* BiGeSbO6 (P312): G0W0 with spin-orbit coupling calculated Eg 3.79 eV
* monoclinic MoZn6 (C2/m): r2SCAN meta-GGA bulk modulus B 114 GPa
* orthorhombic Zr2ZnC (Cmcm): r2SCAN meta-GGA λ⟨ω²⟩ (r2SCAN, with any SOC correction) 348 meV², ω_log (r2SCAN, with any SOC correction) 20.4 meV
* Ni3(PO4)(P2O7) (P21/c): HSE06 hybrid DFT E_form -1.94 eV/atom